Sb_Rh in Rh(110) (site depth 5.2 Å) / rev-vdW-DF2 / Sb height above the topmost atoms of the clean surface -5.22 Å / Δr(Sb) relative to the lattice site 0.01 Å / d_min(Sb–Rh) 2.70 Å / Bader charge of the antimony atom 0.77 e / largest atomic displacement in the host lattice 0.11 Å
Ti(NH2)F adsorbed on N/Ti-terminated TiN(100) / rev-vdW-DF2 (remark: this method missed its lab check) / energy of formation from Ti(s), HF(g), NH3(g) and H2(g) -2.83 eV
α-quartz GeO2 (space group P3121), F on O's site / r²SCAN with HSE06 band edges (remark: such peaks were too low in GaN; this method missed its lab check on levels) / vertical emission energy for radiative hole capture by the -1 state 1.71 eV
the gas-phase dissociative ionization e⁻ + AsH2(vinyl) → AsH(vinyl)⁺ + H + 2 e⁻ / ωB97M-V//ωB97X-D3(BJ) (remark: not checked against measurements) / thermochemical onset at 0 K 11.02 eV
a Si dangling bond (backed by three Si) near the interface of Al2O3 on Si(001), 0.9 Å into the Si from interface 1, the upper (001) face of Si against Al2O3, total charge 0, reaction: Si-H + H2O → Si-OH + H2 / DFT-r2SCAN (remark: one path at one site in one model; not checked against measurements) / total-energy change from initial to final state -0.31 eV
CH3CHOH* → CH3CHO* + H* on Co(0001) / rev-vdW-DF2 (remark: not checked against measurements) / reaction energy for separately adsorbed reactants and products -0.64 eV
bare Ru(0001), reaction [C4H9S]* + Ru(dmpd)2 → dmpd* + [C4H9S]Ru(dmpd) (Ru(dmpd)2 = bis(2,4-dimethylpentadienyl)ruthenium) at a full inhibitor layer of butanethiol (bound by BuSH → C4H9S* + ½ H2; 5.7 per nm²), 1.57 nm² cell / optB88-vdW//r²SCAN+rVV10 (remark: not checked against measurements; a surface atom is drawn up, over an unknown barrier; an inhibitor lifts off the surface, over an unknown barrier; from a constrained structure, not a true saddle) / transition-state energy relative to the separated reactants 6.54 eV / surface reaction barrier starting from the adsorbed state 7.26 eV
a-GaZnO (Ga:Zn = 1:1), Zn atom (neighbours O at 1.98, 2.01, 2.08 and 2.14 Å; nearest metal Ga at 2.91 Å; 2.14 Å from the defect) at an O vacancy (charge +1; the missing O was bonded to 2 Ga and 1 Zn; nearest metals Ga at 1.8 Å, Zn at 2.1 Å, Ga at 2.6 Å, Zn at 3.2 Å and Ga at 3.5 Å) / DFT-r2SCAN (remark: not checked against measurements; a learned potential made the glass; the isotropic part lacks core polarization; this form is never the stable one in HSE06) / ⁶⁷Zn Fermi contact coupling constant 51.1 MHz / smallest-magnitude principal value of the ⁶⁷Zn hyperfine tensor 46.4 MHz / ⁶⁷Zn hyperfine principal value (intermediate in magnitude) 48.7 MHz / largest-magnitude ⁶⁷Zn A-tensor principal component 58.3 MHz
clean W(110), reaction Hf(NMe2)4 → C8H23HfN4* + H* (by C-H scission; Hf(NMe2)4 = tetrakis(dimethylamido)hafnium) at a full inhibitor layer of pyridine (bound by pyridine → C5H4N* + ½ H2; 4.7 per nm²), 1.48 nm² cell / r²SCAN+rVV10 (remark: not checked against measurements; the inhibitors move aside, over an unknown barrier) / transition-state energy relative to the separated reactants 1.49 eV / surface reaction barrier starting from the adsorbed state 2.18 eV / transition-state energy difference between the inhibited and uninhibited surfaces (inhibited − uninhibited, each at its best site) 5.11 eV / reaction energy to the adsorbed products, relative to the separated reactants 0.72 eV
the gas-phase dissociative ionization e⁻ + BMe2(iPr) → BMe(iPr)⁺ + CH3 + 2 e⁻ / CCSD(T)//ωB97X-D3(BJ) (remark: not checked against measurements) / thermochemical onset at 0 K 10.31 eV
OH-covered wurtzite CoO(0001) (5.7 bridging OH/nm²) as a model for the native oxide on Co, reaction Ru(dmbd)(CO)3 → Ru(dmbd)(CO)2* + CO (Ru(dmbd)(CO)3 = tricarbonyl(2,3-dimethylbutadiene)ruthenium), 1.40 nm² cell / r²SCAN+rVV10 (remark: not checked against measurements) / reaction energy to the adsorbed products, relative to the separated reactants -0.17 eV / overall reaction energy, separated reactants to separated products -0.02 eV / energy cost of desorbing the volatile by-product 0.15 eV
Cu (space group Fm-3m), free-standing 1.57 nm diameter [110] nanowire, 43 atoms per repeat, 300 K, current along the wire / PBEsol on rescaled r²SCAN geometries (remark: not checked against measurements) / ballistic quantum conductance at ΔEF = -0.2 eV 27.4 G₀ / ballistic quantum conductance at ΔEF = -0.1 eV 27.6 G₀ / ballistic quantum conductance at ΔEF = +0.1 eV 29.1 G₀ / ballistic quantum conductance at ΔEF = +0.2 eV 28.6 G₀
zinc-blende GaAs (space group F-43m), interstitial Al / r²SCAN with HSE06 band edges (remark: a charge may not be stable; a lower state may be missing) / highest stable charge state 3 e
Si3N4(0001) (β phase, OH: 6.0 nm⁻², NH: 6.0 nm⁻²), Cl atom (bonded to Hf; accepting an H bond from N, accepting an H bond from O; one of 4 alike) of intact adsorbed HfCl4, coverage 0.67 per nm² / HSE06 ΔSCF on r²SCAN+rVV10 geometries (remark: its lab check passed, but had no case like this; the surface is metastable, as it has a lower form; a bond of the surface opens) / BE(Cl 2p3/2) relative to E_vac of the surface prior to adsorption (single-line experimental calibration) 204.38 eV
freestanding ZrO2 membrane with (100) faces and 6 cation layers, derived from the polar oIII polymorph (Pca2_1), polar axis c, 1×2 cell, bare, doped with 1 La for Zr and 1 interstitial H per 51 Å² cell, dopants in the middle layers / one-shot HSE06 on r²SCAN+rVV10 orbitals and geometries (remark: not checked against measurements; the k-mesh can miss a band edge) / ionisation energy on the higher-vacuum-level side 8.35 eV / depth of the valence band maximum below the lower of the two surface vacuum levels 8.20 eV / higher-vacuum-level-side electron affinity 3.14 eV / electron affinity of the surface with the lower vacuum level 2.99 eV / theoretical electronic band gap (counting any surface states) 5.21 eV
HO2 adsorbed on α-cristobalite SiO2(101) with 4.9 single silanols per nm², coverage 0.61 per nm², intact / HSE06-D3//r²SCAN+rVV10 (remark: the same calculation in r2SCAN+rVV10 missed its lab check) / E_slab+ads − E_slab − E_ads,free -0.71 eV